Calculated properties

Task: estimate the HSE06 hybrid DFT result for Cu2NiSiO4 in P2/m.
Answer: ΔEf -1.59 eV atom⁻¹

Task: estimate the DFT (PBEsol) result for monoclinic GaCr₂C in No. 12.
Answer: cell volume per atom 11.0 Å^3/atom

Task: estimate the HSE06 hybrid DFT result for InAl3P2Sb2 in R3m (remark: without LO-TO splitting).
Answer: top zone-centre optical mode 436 cm⁻¹

Task: estimate the SG4 result for tetragonal La₃O₄I in No. 123 (keeping the La₃O₄At lattice).
Answer: lowest optical-branch frequency at the BZ center (negative for an imaginary mode) 35.73 cm⁻¹, average high-frequency dielectric constant 4.793, orientationally averaged refractive index in the long-wavelength limit 2.189 and optical anisotropy Δn (ne − no) -0.163

Q: What does MACE-MPA-0 (machine-learned potential) give for tetragonal HfVCN in No. 119?
A: The ΔEf is -1.02 eV atom⁻¹.

Task: estimate the HSE06 hybrid DFT result for cubic HfSnO₃.
Answer: directionally averaged hole effective mass (harmonic mean) 0.409 mₑ

Q: What does r2SCAN+D3(BJ) give for triclinic LiS₈ in No. 2 (at 3 gigapascals)?
A: The computed band gap is 0.00 eV.

Q: What does HSE06 hybrid DFT give for trigonal SnCaSeO₆ in No. 149?
A: The computed band gap is 4.40 eV.

Task: estimate the DFT (PBEsol) result for cubic Al₃GaN₄ in No. 215 (+0.75% (001) biaxial strain) (remark: without LO-TO splitting).
Answer: top zone-centre optical mode 700 cm⁻¹

Q: What does evGW0@r2SCAN give for monoclinic WMgSe₄ in No. 15?
A: The computed minimum direct band gap is 0.991 eV.

Task: estimate the DFT-LDA result for orthorhombic SeOF₂ in No. 29 (at 8 gigapascals).
Answer: computed band gap 3.40 eV

Task: estimate the rev-vdW-DF2 result for Mg3La in P63/mmc.
Answer: computed band gap 0.00 eV
Experimentally, Mg3La (Fm-3m) has a band gap of 0 eV (a metal, no gap).